Simulation summary

At the rev-vdW-DF2//r²SCAN+rVV10 level, the reaction LaCl* + 2 F* → La vacancy + LaF2Cl(g) at a top La atom (originally bonded to 9 F) on LaF3(0001) (1.33 nm² cell) (remark: not checked against measurements) shows a desorption energy (E_des) of the etch product of 5.49 eV. At the r²SCAN+rVV10 level, the reaction Al(hfac)3* → Al vacancy + Al(hfac)3(g) at a top Al atom (originally bonded to 3 F and 3 O) on surface-fluorinated α-Al2O3(0001), 10.2 F nm⁻² (rebuilt surface geometry, in-plane cell area 1.37 nm²) (remark: not checked against measurements; a state may be metastable; crowded by its periodic images; the starting site has a lower form; the surface has many rebuilt forms, and lower ones may exist) shows a desorption energy (E_des) of the etch product of 3.66 eV. According to ωB97M-V//r²SCAN+rVV10, the reaction ScI2* + F* → Sc vacancy + ScFI2(g) at a top Sc atom (originally bonded to 6 F) on ScF3(100) at its sixfold site (1.62 nm² cell) (remark: not checked against measurements; includes a rearrangement of the surface; the vacancy's form may be peculiar to r2SCAN+rVV10) has a desorption energy (E_des) of the etch product of 4.98 eV. According to RPBE//r²SCAN+rVV10, the reaction HfCl4* → Hf vacancy + HfCl4(g) at a top Hf atom (originally bonded to 6 F) on amorphous HfF4 (1.39 nm² cell) (remark: not checked against measurements; a state may be metastable; one site of one small amorphous model) has a desorption energy (E_des) of the etch product of -0.55 eV. According to HSE06-D3(BJ)//r²SCAN+rVV10, the reaction Cu(TMEDA)* + I* → Cu vacancy + CuI(TMEDA)(g) (TMEDA = tetramethylethylenediamine) at a top Cu atom (originally bonded to 3 I) on CuI(110) facet (1.52 nm^2 surface supercell) (remark: not checked against measurements; includes a rearrangement of the surface; the vacancy's form may be peculiar to r2SCAN+rVV10) has a desorption energy (E_des) of the etch product of 3.46 eV. At the RPBE//r²SCAN+rVV10 level, the reaction Hf(hfac)3* + F* → Hf vacancy + HfF(hfac)3(g) at a top Hf atom (originally bonded to 5 F and 1 O) on amorphous HfO2 film surface carrying 6.7 fluorine atoms per nm² (1.19 nm^2 surface supercell) (remark: not checked against measurements; a state may be metastable; crowded by its periodic images; one patch of a glass that a learned potential made; the surface is metastable, as it has a lower form) shows a desorption energy (E_des) of the etch product of -0.38 eV. According to RPBE//r²SCAN+rVV10, the reaction Ag(SMe2)* + Cl* → Ag vacancy + AgCl(SMe2)(g) at a top Ag atom (originally bonded to 4 Cl) on AgCl(100) (1.81 nm² cell) (remark: not checked against measurements; the whole slab distorted, so it may not be the real surface) has a desorption energy (E_des) of the etch product of -0.09 eV. At the HSE06-D3(BJ)//r²SCAN+rVV10 level, the reaction Al(dmae)2* + F* → Al vacancy + AlF(dmae)2(g) (dmae = 2-dimethylaminoethoxide) at a top Al atom (originally bonded to 6 F) on 6-coordinate surface site on α-AlF3(01-12) (1.92 nm^2 surface supercell) (remark: not checked against measurements; crowded by its periodic images) shows a desorption energy (E_des) of the etch product of 5.33 eV. At the rev-vdW-DF2//r²SCAN+rVV10 level, the reaction Cu(CH3COO)* + H* (on O) → Cu vacancy holding 1 H + Cu(CH3COO)(g) at a top Cu atom (originally bonded to 1 O) on clean Cu2O(111) slab (1.24 nm^2 surface supercell) (remark: not checked against measurements; a state may be metastable; another spin state is close in energy; its electronic state is in doubt) shows a desorption energy (E_des) of the etch product of 3.28 eV. At the HSE06-D3(BJ)//r²SCAN+rVV10 level, the reaction Al(PMe3)* + 3 F* → Al vacancy + AlF3(PMe3)(g) at a top Al atom (originally bonded to 4 F and 2 O) on amorphous AlOF (in a rebuilt form of the surface, 1.39 nm² cell) (remark: not checked against measurements; a state may be metastable; one site of one small amorphous model) shows a desorption energy (E_des) of the etch product of 4.72 eV. At the ωB97M-V//r²SCAN+rVV10 level, the reaction Zr(hfac)4* → Zr vacancy + Zr(hfac)4(g) at a top Zr atom (originally bonded to 6 F) on β-ZrF4(-111) (1.80 nm² cell) (remark: not checked against measurements; crowded by its periodic images) shows a desorption energy (E_des) of the etch product of 1.07 eV. According to RPBE//r²SCAN+rVV10, the reaction In(acac)* + 2 F* → In vacancy + InF2(acac)(g) at a top In atom (originally bonded to 6 F) on InF3(01-12) facet (1.17 nm^2 surface supercell) (remark: not checked against measurements) has a desorption energy (E_des) of the etch product of 2.34 eV. At the rev-vdW-DF2//r²SCAN+rVV10 level, the reaction SnCl4* → Sn vacancy + SnCl4(g) at a top Sn atom (originally bonded to 6 F) on SnF4(001) facet (1.65 nm^2 surface supercell) (remark: not checked against measurements; a state may be metastable) shows a desorption energy (E_des) of the etch product of 1.30 eV. According to rev-vdW-DF2//r²SCAN+rVV10, the reaction Mg(CO)2* + 2 F* → Mg vacancy + MgF2(CO)2(g) at a top Mg atom (originally bonded to 5 F) on MgF2(110) facet (1.58 nm^2 surface supercell) (remark: not checked against measurements; a state may be metastable) has a desorption energy (E_des) of the etch product of 3.57 eV. At the HSE06-D3(BJ)//r²SCAN+rVV10 level, the reaction GaCl3* → GaCl3(g) at the added Ga atom (originally bonded to 6 F) on (01-12) surface of GaF3 with one extra GaF3 unit (2.01 nm^2 surface supercell) (remark: not checked against measurements) shows a desorption energy (E_des) of the etch product of 1.98 eV. According to ωB97M-V//r²SCAN+rVV10, the reaction Ni(PMe3)* + 2 Cl* → Ni vacancy + NiCl2(PMe3)(g) at a top Ni atom (originally bonded to 5 Cl) on NiCl2(10-14) facet (1.44 nm^2 surface supercell) (remark: not checked against measurements; a structure isn't fully relaxed; another spin state is close in energy) has a desorption energy (E_des) of the etch product of 3.67 eV. According to rev-vdW-DF2//r²SCAN+rVV10, the reaction Ni(hfac)2* + 2 H* (on O) → Ni vacancy holding 2 H + Ni(hfac)2(g) at a top Ni atom (originally bonded to 5 O) on clean NiO(100) slab (1.38 nm^2 surface supercell) (remark: not checked against measurements; a structure isn't fully relaxed; another spin state is close in energy; crowded by its periodic images) has a desorption energy (E_des) of the etch product of 1.85 eV. According to rev-vdW-DF2//r²SCAN+rVV10, the reaction Ga(dmae)* + 2 F* → Ga vacancy + GaF2(dmae)(g) (dmae = 2-dimethylaminoethoxide) at a top Ga atom (originally bonded to 3 F and 2 O) on fluorinated β-Ga2O3(010), θ(F) = 11.6 nm⁻² (1.37 nm^2 surface supercell) (remark: not checked against measurements; the surface is metastable, as it has a lower form) has a desorption energy (E_des) of the etch product of 4.53 eV. At the rev-vdW-DF2//r²SCAN+rVV10 level, the reaction LaCl3(PMe3)2* + 3 H* (on O) → La vacancy holding 3 H + LaCl3(PMe3)2(g) at a top La atom (originally bonded to 6 O) on adsorbate-free hexagonal La2O3(0001) surface (1.20 nm^2 surface supercell) (remark: not checked against measurements; a state may be metastable; the last uptake includes an O atom's return to its site) shows a desorption energy (E_des) of the etch product of 3.58 eV. According to rev-vdW-DF2//r²SCAN+rVV10, the reaction Fe(acac)3* + 3 H* (on O) → Fe vacancy holding 3 H + Fe(acac)3(g) at a top Fe atom (originally bonded to 5 O) on clean (01-12) facet of α-Fe2O3 (1.35 nm^2 surface supercell) (remark: not checked against measurements; a state may be metastable; another spin state is close in energy; crowded by its periodic images) has a desorption energy (E_des) of the etch product of 2.32 eV. At the HSE06-D3(BJ)//r²SCAN+rVV10 level, the reaction Ca(NH3)* + 2 F* → Ca vacancy + CaF2(NH3)(g) at a top Ca atom (originally bonded to 7 F) on CaF2(111) facet (1.52 nm^2 surface supercell) (remark: not checked against measurements) shows a desorption energy (E_des) of the etch product of 6.13 eV. At the rev-vdW-DF2//r²SCAN+rVV10 level, the reaction HfBr3* + F* → Hf vacancy + HfFBr3(g) at a top Hf atom (originally bonded to 6 F) on HfOF2 in the amorphous phase (1.39 nm^2 surface supercell) (remark: not checked against measurements; a state may be metastable; one site of one small amorphous model) shows a desorption energy (E_des) of the etch product of 1.95 eV. At the r²SCAN+rVV10 level, the reaction Sn(OCH3)* + 3 F* → Sn vacancy + SnF3(OCH3)(g) at a top Sn atom (originally bonded to 5 O and 1 F) on fluorinated rutile SnO2 (110) facet with 9.3 × 10¹⁴ F atoms/cm² (1.29 nm^2 surface supercell) (remark: not checked against measurements; a state may be metastable; sensitive to the slab's thickness) shows a desorption energy (E_des) of the etch product of 5.96 eV. At the RPBE//r²SCAN+rVV10 level, the reaction Mo(acac)3* → Mo(acac)3(g) at the added Mo atom (originally bonded to 4 Mo) on Mo(110) with a single adatom (1.75 nm^2 surface supercell) (remark: not checked against measurements; a state may be metastable) shows a desorption energy (E_des) of the etch product of 2.25 eV.